formula, case, theory, result
first intermediate in the aqueous cleavage of the Si-N bond of Si(OH)2F-NHSiH3 (a cluster model of silicon nitride) by F⁻ with NH4⁺, "3 further explicit waters, etchant at 1 mol/L, its parts already together, associative path; at this point: adduct", ωB97M-V/SMD//B3LYP-D4, Si(central)–N(leaving) Wiberg index 0.70; intrinsic atomic orbital (IAO) charge on the Si center 1.90 e; IAO atomic charge on the departing N atom -1.18 e
third intermediate in the aqueous cleavage of the Si-N bond of Si(CH3)(NH2)2-NHSiH3 (a cluster model of SiCN) by F⁻ with NH4⁺, "3 further explicit waters, etchant at 1 mol/L, its parts already together, associative path; at this point: adduct", ωB97M-V/SMD//B3LYP-D4, Si(central)–N(leaving) Wiberg index 0.31; intrinsic atomic orbital (IAO) charge on the Si center 1.72 e; IAO atomic charge on the departing N atom -0.96 e; WBI of the newly formed Si–F bond 0.49
fourth intermediate in the aqueous cleavage of the Si-N bond of Si(NH2)2(OH)-NHSiH3 (a cluster model of silicon nitride) by water, "6 further explicit waters, in pure water, associative path; at this point: adduct", ωB97M-V/SMD//B3LYP-D4, Si(central)–N(leaving) Wiberg index 0.45; intrinsic atomic orbital (IAO) charge on the Si center 1.77 e; IAO atomic charge on the departing N atom -0.93 e
the first transition state in the aqueous cleavage of the Si-N bond of SiF3-N(CH3)SiH3 (a cluster model of SiCN) by water (helped by H3PO4), "3 further explicit waters, etchant at 1 mol/L, associative path; at this point: Si-O forms", ωB97M-V/SMD//B3LYP-D4, Si(central)–N(leaving) Wiberg index 0.82; intrinsic atomic orbital (IAO) charge on the Si center 2.00 e; IAO atomic charge on the departing N atom -1.04 e; Wiberg bond order of the Si–O bond being formed 0.18
the third intermediate in the aqueous cleavage of the Si-N bond of Si(NH2)2(OH)-N(SiH3)2 (a cluster model of silicon nitride) by HF with HCl, "3 further explicit waters, etchant at 1 mol/L, its parts already together, associative path; at this point: adduct", ωB97M-V/SMD//B3LYP-D4, Si(central)–N(leaving) Wiberg index 0.63; intrinsic atomic orbital (IAO) charge on the Si center 1.79 e; IAO atomic charge on the departing N atom -1.33 e; WBI of the newly formed Si–F bond 0.49
intermediate in the aqueous cleavage of the Si-N bond of Si(CH3)(OH)2-NHSiH3 (a cluster model of SiCN) by H3PO4 with H3O⁺, "3 further explicit waters, etchant at 1 mol/L, its parts already together, associative path; at this point: adduct", ωB97M-V/SMD//B3LYP-D4, Si(central)–N(leaving) Wiberg index 0.37; intrinsic atomic orbital (IAO) charge on the Si center 1.75 e; IAO atomic charge on the departing N atom -0.94 e
"TS3 (Si–N bond cleavage, Si nitride model cluster Si(NH2)(OH)2-NHSiH3, aqueous H2F3⁻ etchant)", "3 further explicit waters, etchant at 1 mol/L, associative path; at this point: Si-N breaks", ωB97M-V/SMD//B3LYP-D4, Si(central)–N(leaving) Wiberg index 0.10; intrinsic atomic orbital (IAO) charge on the Si center 1.95 e; IAO atomic charge on the departing N atom -1.02 e
third transition state in the aqueous cleavage of the Si-N bond of Si(NH2)(OH)2-NHSiH3 (a cluster model of silicon nitride) by HF with H3PO4, "3 further explicit waters, etchant at 1 mol/L, its parts already together, associative path; at this point: Si-F forms and H transfer", ωB97M-V/SMD//B3LYP-D4, Si(central)–N(leaving) Wiberg index 0.48; intrinsic atomic orbital (IAO) charge on the Si center 1.82 e; IAO atomic charge on the departing N atom -0.93 e; Wiberg bond order of the Si–F bond being formed 0.13
the fourth transition state in the aqueous cleavage of the Si-N bond of Si(NH2)2(OH)-N(SiH3)2 (a cluster model of silicon nitride) by H2PO4⁻, "3 further explicit waters, etchant at 1 mol/L, associative path; at this point: Si-N breaks", ωB97M-V/SMD//B3LYP-D4, Si(central)–N(leaving) Wiberg index 0.19; intrinsic atomic orbital (IAO) charge on the Si center 1.82 e; IAO atomic charge on the departing N atom -1.16 e
third intermediate in the aqueous cleavage of the Si-N bond of SiF3-NHSiH3 (a cluster model of silicon nitride) by water, "2 further explicit waters, in pure water, associative path; at this point: adduct", ωB97M-V/SMD//B3LYP-D4, Si(central)–N(leaving) Wiberg index 0.77; intrinsic atomic orbital (IAO) charge on the Si center 1.97 e; IAO atomic charge on the departing N atom -1.20 e; WBI of the newly formed Si–O bond 0.63
fourth transition state in the aqueous cleavage of the Si-N bond of SiF3-NHSi(NH2)3 (a cluster model of silicon nitride) by HF with H3O⁺, "3 further explicit waters, etchant at 1 mol/L, its parts already together, associative path; at this point: H transfer", ωB97M-V/SMD//B3LYP-D4, Si(central)–N(leaving) Wiberg index 0.39; intrinsic atomic orbital (IAO) charge on the Si center 1.98 e; IAO atomic charge on the departing N atom -0.96 e
first intermediate formed when aqueous HF cleaves the Si-N bond of the silicon nitride model cluster Si(NH2)2(OH)-NHSiH3, "4 further explicit waters, etchant at 1 mol/L, associative path; at this point: adduct", ωB97M-V/SMD//B3LYP-D4, Si(central)–N(leaving) Wiberg index 0.76; intrinsic atomic orbital (IAO) charge on the Si center 1.81 e; IAO atomic charge on the departing N atom -1.19 e; WBI of the newly formed Si–F bond 0.48
first intermediate in the aqueous acid hydrolysis of the Si-N bond of SiF3-NHSiH3 (a cluster model of silicon nitride) with H3O⁺, "6 further explicit waters, etchant at 1 mol/L, associative path; at this point: adduct", ωB97M-V/SMD//B3LYP-D4, Si(central)–N(leaving) Wiberg index 0.76; intrinsic atomic orbital (IAO) charge on the Si center 1.98 e; IAO atomic charge on the departing N atom -1.18 e; WBI of the newly formed Si–O bond 0.56
fourth intermediate in the aqueous cleavage of the Si-N bond of Si(NH2)2(OH)-N(SiH3)2 (a cluster model of silicon nitride) by H3PO4 with H3O⁺, "3 further explicit waters, etchant at 1 mol/L, its parts already together, associative path; at this point: adduct", ωB97M-V/SMD//B3LYP-D4, Si(central)–N(leaving) Wiberg index 0.43; intrinsic atomic orbital (IAO) charge on the Si center 1.76 e; IAO atomic charge on the departing N atom -1.07 e
second intermediate in the aqueous cleavage of the Si-N bond of Si(OSiH3)2(NH2)-NHSiH3 (a cluster model of silicon oxynitride) by HO2⁻ (keeping its O-O bond), "3 further explicit waters, etchant at 1 mol/L, associative path; at this point: adduct", ωB97M-V/SMD//B3LYP-D4, Si(central)–N(leaving) Wiberg index 0.41; intrinsic atomic orbital (IAO) charge on the Si center 1.77 e; IAO atomic charge on the departing N atom -0.97 e
third intermediate in the aqueous cleavage of the Si-N bond of SiF3-NHBH2 (a cluster model of SiBN) by water (helped by H3PO4), "3 further explicit waters, etchant at 1 mol/L, associative path; at this point: adduct", ωB97M-V/SMD//B3LYP-D4, Si(central)–N(leaving) Wiberg index 0.38; intrinsic atomic orbital (IAO) charge on the Si center 2.04 e; IAO atomic charge on the departing N atom -0.83 e; WBI of the newly formed Si–O bond 0.71
intermediate in the aqueous cleavage of the Si-N bond of Si(NH2)2F-N(SiH3)2 (a cluster model of silicon nitride) by OH⁻ with N(CH3)4⁺, "3 further explicit waters, etchant at 1 mol/L, its parts already together, associative path; at this point: adduct", ωB97M-V/SMD//B3LYP-D4, Si(central)–N(leaving) Wiberg index 0.66; intrinsic atomic orbital (IAO) charge on the Si center 1.77 e; IAO atomic charge on the departing N atom -1.32 e; WBI of the newly formed Si–O bond 0.53
Int-2 in the acidic hydrolytic breaking of the silicon–nitrogen bond of Si(NH2)3–NH2 (cluster model for silicon nitride) with aqueous H3O⁺, "2 further explicit waters, etchant at 1 mol/L, associative path; at this point: adduct", ωB97M-V/SMD//B3LYP-D4, Si(central)–N(leaving) Wiberg index 0.43; intrinsic atomic orbital (IAO) charge on the Si center 1.75 e; IAO atomic charge on the departing N atom -0.76 e; WBI of the newly formed Si–O bond 0.72
fourth transition state in the aqueous cleavage of the Si-N bond of SiF3-N(SiH3)2 (a cluster model of silicon nitride) by acid hydrolysis with H3O⁺, "6 further explicit waters, etchant at 1 mol/L, associative path; at this point: Si-N breaks", ωB97M-V/SMD//B3LYP-D4, Si(central)–N(leaving) Wiberg index 0.19; intrinsic atomic orbital (IAO) charge on the Si center 2.06 e; IAO atomic charge on the departing N atom -1.14 e
the fourth transition state in the aqueous cleavage of the Si-N bond of Si(NH2)2(OH)-N(SiH3)2 (a cluster model of silicon nitride) by H2F3⁻, "3 further explicit waters, etchant at 1 mol/L, associative path; at this point: H transfer", ωB97M-V/SMD//B3LYP-D4, Si(central)–N(leaving) Wiberg index 0.48; intrinsic atomic orbital (IAO) charge on the Si center 1.83 e; IAO atomic charge on the departing N atom -1.17 e